DFT results

We ran TASK on In on As's site near the interface of HfO2 on In-terminated InAs(001) (1.1 Å into the InAs from interface 2, the lower cation-terminated (001) face of InAs against HfO2, at a site bonded to 4 In) (remark: one site in one model; includes a wider rearrangement of the stack; not converged with the cell's size; its depth differs with its charge; the same calculation in HSE06 missed its lab check) and found that its effective correlation energy U for defect charge q = +2 is 0.48 eV and its effective correlation energy U for defect charge q = +1 is -0.30 eV.
We ran TASK on interstitial O near the interface of SiO₂ with the polar 4H-SiC faces, (0001) and (000-1) (0.6 Å into the amorphous SiO2 from interface 2, the C face, (000-1), of 4H-SiC against SiO2, bonded to 1 C + 2 Si at charge +2, bonded to 2 Si at charge -2) (remark: one site in one model; its depth differs with its charge; the same calculation in HSE06 missed its lab check) and found that its effective correlation energy U for defect charge q = +1 is -1.60 eV.
We ran TASK on N on O's site near the interface of amorphous HfO2 on amorphous InGaZn4O7 (1.7 Å into the amorphous HfO2 from interface 2, at a site bonded to 3 Hf) (remark: one site in one model; includes a wider rearrangement of the stack; not converged with the cell's size; its depth differs with its charge; the same calculation in HSE06 missed its lab check) and found that its effective correlation energy U for defect charge q = +3 is -1.69 eV, its effective correlation energy U for defect charge q = +2 is 0.29 eV and its effective correlation energy U for defect charge q = +1 is 0.47 eV.
When an As vacancy near the interface of pseudomorphic Al0.25Ga0.75As on GaAs(001) (9.2 Å into the GaAs from interface 1, at a site bonded to 4 Ga) is calculated with TASK (remark: one site in one model; the same calculation in HSE06 missed its lab check), the effective correlation energy U for defect charge q = +2 is -0.33 eV, the effective correlation energy U for defect charge q = +1 is 1.06 eV and the effective correlation energy U for defect charge q = 0 is -0.10 eV.
We ran HSE06 hybrid DFT on a Si vacancy near the interface of SiO2 on relaxed Si0.5Ge0.5(001) (8.9 Å into the Si0.5Ge0.5 from interface 2, at a site bonded to 2 Ge + 2 Si) (remark: one site in one model; a nearby site is lower; a lower state of another sort isn't counted; not converged with the cell's size; this method missed its lab check) and found that its effective correlation energy U for defect charge q = -2 is 0.53 eV.
We ran TASK on a Ge vacancy near the interface of SiO2 on relaxed Si0.25Ge0.75(001) (6.1 Å into the Si0.25Ge0.75 from interface 2, at a site bonded to 3 Ge + 1 Si) (remark: one site in one model; not converged with the cell's size; the same calculation in HSE06 missed its lab check) and found that its effective correlation energy U for defect charge q = 0 is 0.36 eV.
When a V_In centre in the near-interface region of Al₂O₃ on cation-terminated In₀.₅Ga₀.₅As(001) (interface 2: lower cation-terminated In₀.₅Ga₀.₅As(001) against Al₂O₃, depth in In₀.₅Ga₀.₅As: 0.3 Å, nearest neighbors of site: 2 As + 3 O) is calculated with HISS (remark: one site in one model; includes a wider rearrangement of the stack; not converged with the cell's size; the same calculation in HSE06 missed its lab check), the effective correlation energy U for defect charge q = -1 is 1.62 eV and the effective correlation energy U for defect charge q = -2 is -0.67 eV.
We ran HSE06 hybrid DFT on interstitial oxygen near the interface between amorphous La₂O₃ and the underlying amorphous SiO₂ (distance to interface 1 = 5.3 Å, in a-La₂O₃, local coordination 3 La + 1 O at q = +2, 4 La at q = -2) (remark: one site in one model; includes a wider rearrangement of the stack; the defect moves or rebonds away from this site; this method missed its lab check) and found that its effective correlation energy U for defect charge q = -1 is -1.05 eV.
When near-interface N_O in an a-Al₂O₃/a-InGaZn₄O₇ stack (2.2 Å from interface 1 in a-InGaZn₄O₇, coordinated by 4 Zn) is calculated with r2SCAN meta-GGA (remark: one site in one model; the same calculation in HSE06 missed its lab check), the effective correlation energy U for defect charge q = 0 is 0.95 eV.
When substitutional N at the O site in a-InGaZnO with In:Ga:Zn = 5:1:3 (at an O site with original bond lengths of 1.91 and 1.99 Å (Zn–O) and 2.25 Å (In–O)) is calculated with HSE06 (relaxed in HSE06) (remark: a learned potential made the glass; not checked against measurements, and a related check on crystals missed; one site in one model), the effective U parameter (correlation energy) is -0.70 eV.
When a near-interface H interstitial at SiO₂ on GaN(1-100) (4.6 Å inside a-SiO₂ from interface 1, coordinated by 1 O (q = +1) or 1 Si (q = -1)) is calculated with HSE06 hybrid DFT (remark: one site in one model; its depth differs with its charge; this method missed its lab check), the effective correlation energy U for defect charge q = 0 is -1.81 eV.
We ran r2SCAN meta-GGA on interstitial H in the HfSiO₄/Si(001) interface region (interface 1: HfSiO₄/top Si(001) face, depth into amorphous HfSiO₄: 0.2 Å, bonded neighbors: 1 Si (charge +1), 1 Si (charge -1)) (remark: one site in one model; its rebonding leaves an atom further out short of a bond; not converged with the cell's size; its depth differs with its charge; the same calculation in HSE06 missed its lab check) and found that its effective correlation energy U for defect charge q = 0 is -1.29 eV.
We ran HSE06 hybrid DFT on a near-interface Si vacancy in HfO₂/Si(001) (4.6 Å into the Si from interface 2, the lower (001) face of Si against HfO2, at a site bonded to 4 Si) (remark: one site in one model; this method missed its lab check) and found that its effective correlation energy U for defect charge q = +1 is 0.00 eV.
When V_Si near the Al₂O₃/4H-SiC(0001) interface (in 4H-SiC, 4.0 Å from C-face Al₂O₃/4H-SiC(000-1) interface 2, site coordinated by 4 C) is calculated with HSE06 hybrid DFT (remark: one site in one model; the defect moves or rebonds away from this site; includes a wider rearrangement of the stack; involves a charge that breaks a bond of the interface's own; not converged with the cell's size; a broken-symmetry spin state; this method missed its lab check), the effective correlation energy U for defect charge q = -1 is -2.31 eV and the effective correlation energy U for defect charge q = -2 is 2.65 eV.
When Ga_Si near the Si₃N₄/Al₀.₂₅Ga₀.₇₅N polar-face interfaces (5.6 Å on the a-Si₃N₄ side of interface 1, Al₀.₂₅Ga₀.₇₅N(0001) metal face, site bonded to 4 N atoms) is calculated with HISS (remark: one site in one model; includes a wider rearrangement of the stack; involves a charge at which the stack's own anions bond to each other; the same calculation in HSE06 missed its lab check), the effective correlation energy U for defect charge q = 0 is 0.68 eV.
When O vacancy in the vicinity of the a-SiO₂/a-Y₂O₃ interface (3.0 Å from interface 1 in a-SiO₂, coordinated by 2 Si) is calculated with TASK (remark: one site in one model; a nearby site is lower; a lower state of another sort isn't counted; includes a wider rearrangement of the stack; not converged with the cell's size; the same calculation in HSE06 missed its lab check), the effective correlation energy U for defect charge q = +1 is -3.09 eV.
When interstitial-type O defect near the boundary of a SiO₂ layer on Si₃N₄ (host a-SiO₂, depth from interface 1: 3.0 Å, bonded neighbors: 2 Si at q = 0, 2 Si at q = -2) is calculated with r2SCAN meta-GGA (remark: one site in one model; the defect moves or rebonds away from this site; not converged with the cell's size; its depth differs with its charge; the same calculation in HSE06 missed its lab check), the effective correlation energy U for defect charge q = -1 is 0.02 eV.
We ran HISS on interstitial oxygen near the interface between amorphous HfO₂ and the underlying amorphous InGaZnO₄ (a-InGaZnO₄, 1.1 Å from interface 1, neighbours 1 Hf + 1 O + 1 Zn at q = +2, 2 In + 1 Zn at q = -2) (remark: one site in one model; includes a wider rearrangement of the stack; the defect moves or rebonds away from this site; not converged with the cell's size; the same calculation in HSE06 missed its lab check) and found that its effective correlation energy U for defect charge q = +1 is -0.29 eV, its effective correlation energy U for defect charge q = 0 is -0.35 eV and its effective correlation energy U for defect charge q = -1 is 1.08 eV.
When a regular germanium-germanium bond close to the Ge(001)/nitrided GeO₂ interface (1.1 Å into the Ge from interface 2, at a site bonded to 3 Ge + 1 N) is calculated with HISS (remark: one site in one model; its rebonding leaves an atom further out short of a bond; the same calculation in HSE06 missed its lab check), the effective correlation energy U for defect charge q = +1 is -1.46 eV.
When a near-interface O interstitial at Al₂SiO₅ on GaN(0001) (GaN(000-1) N-face/amorphous Al₂SiO₅, interface 2, 1.3 Å into the Al₂SiO₅, bonds to 2 Al + 1 Si (q = +2), to 3 Al (q = -2)) is calculated with r2SCAN meta-GGA (remark: one site in one model; includes a wider rearrangement of the stack; the defect moves or rebonds away from this site; its depth differs with its charge; the same calculation in HSE06 missed its lab check), the effective correlation energy U for defect charge q = -1 is -1.69 eV.
We ran r2SCAN meta-GGA on near-interface In_Al in an a-Al₂O₃/a-InGa₃Zn₂O₈ stack (2.3 Å from interface 2 in a-Al₂O₃, coordinated by 4 O) (remark: one site in one model; involves a charge at which the stack's own anions bond to each other; the same calculation in HSE06 missed its lab check) and found that its effective correlation energy U for defect charge q = +1 is -0.02 eV.
When Zn on Hf's site near the interface of amorphous HfO2 on amorphous In3GaZn2O8 (0.9 Å into the amorphous HfO2 from interface 2, at a site bonded to 8 O) is calculated with TASK (remark: one site in one model; includes a wider rearrangement of the stack; involves a charge at which the stack's own anions bond to each other; not converged with the cell's size; the same calculation in HSE06 missed its lab check), the effective correlation energy U for defect charge q = +1 is 0.08 eV.
We ran r2SCAN meta-GGA on interstitial O near the interface of amorphous SiO2 on amorphous InGaZnO4 (3.7 Å into the amorphous InGaZnO4 from interface 1, bonded to 1 O at charge +2, bonded to 2 Ga + 1 In at charge -2) (remark: one site in one model; includes a wider rearrangement of the stack; the defect moves or rebonds away from this site; not converged with the cell's size; its depth differs with its charge; the same calculation in HSE06 missed its lab check) and found that its effective correlation energy U for defect charge q = +1 is 0.72 eV and its effective correlation energy U for defect charge q = -1 is -0.33 eV.
We ran r2SCAN meta-GGA on near-interface N_O in an a-HfO₂/a-InGa₃Zn₂O₈ stack (z = 6.4 Å into a-InGa₃Zn₂O₈ (z = 0 at interface 1), bonding neighbors: 2 Ga, 1 In) (remark: one site in one model; the same calculation in HSE06 missed its lab check) and found that its effective correlation energy U for defect charge q = 0 is 0.43 eV.